DFT results

TaSi$_2$C$_3$ [Cm], neutral silicon vacancy (V$_{Si}$) (site 2 of 4), 36-atom cell by HISS+SOC => average DOS within approximately ±0.4 eV of the Fermi level 0.122 states/eV per atom